Simulation summary

BaNiO₂ [#63] by r2SCAN+rVV10 => bulk elastic modulus 90 GPa
Ca₂O₄Sn [#62] by r2SCAN => D_calc 4.01 g cm⁻³, cohesive energy (E_coh) 5.29 eV per atom